Formula, Space group, Case, Functional, Result
scandium osmium boride (ScOsB2), Pnma, -, r²SCAN, E_surf for the lowest-energy termination of the most easily formed face 2.31 J m-2
scheelite GdVO4, -, wavelength: 589, "HSE06 with independent particles, at long wavelengths", "static refractive index (HSE06, independent-particle approximation) 2.13; long-wavelength birefringence in the independent-particle approximation with HSE06 bands 0.097"
Ba24Zr5RuO36, P-3, (11-20) surface, r²SCAN, surface energy 0.6 J m-2
aluminum molybdenum oxide (Al2MoO6), P42/mnm, -, HSE06, calculated Eg^dir 2.21 eV; calculated band gap including spin-orbit coupling 2.21 eV
barium strontium calcium oxide (Ba24Sr7CaO32), R3m, -, r2SCAN0, formation energy -2.8 eV per atom
Zr8C4O3, R-3m, -, r²SCAN, B0 195 GPa
intermetallic MnFe14Rh, Cmmm, -, r²SCAN, "maximum atomic magnetic moment μ_max 3.46 Bohr magnetons; spontaneous magnetization 2.54 T; absolute DOS spin polarization at EF 58 %; lowest energy among non-FM spin configurations, referenced to FM 14 meV per magnetic atom"
Cd2Ge2SbP3, C2, compare: mixture, RPBE against the same mixture relaxed again, RPBE energy relative to the mixture of competing phases 35 meV atom⁻¹
Si3As4, P-43m, -, G0W0 with spin-orbit coupling, calculated energy gap 1.1 eV
intermetallic La3Au4In7, C2/m, -, r²SCAN, net magnetization 0.0 μB per atom
(116) intermetallic Li3CuAg4 surface, I4/mmm, -, r²SCAN, workfunction 3.4 eV
niobium vanadium oxide (NbVO5), Pnma, "neutral missing O atom (Va_O), in the oxygen-rich limit", r²SCAN, ΔEf 3.7 eV
potassium indium antimonide (KInSb), P63/mmc, nonmagnetic calculation, r2SCAN+rVV10, calculated density 4.24 g/cm3; energy of cohesion 2.45 eV per atom; Fermi-level density of states 0.012 per eV per atom
intermetallic Ca3InSn3, C2/m, -, r2SCAN+rVV10, calculated density 4.85 g/cm3; formation energy with respect to competing phases 33 meV atom⁻¹; energy of cohesion 3.47 eV per atom; Fermi-level density of states 0.40 per eV per atom
Pd8Te, I4/mmm, (301) surface, RPBE, E_ads(H) from RPBE -0.43 eV; RPBE adsorption energy of CO -1.592 eV; difference in adsorption energy (H minus CO) calculated with the RPBE functional 1.16 eV
terbium iron gallium germanide (Tb4FeGa6Ge6), Im-3m, -, r²SCAN, G-modulus 40 GPa; modulus of elasticity in tension 103 GPa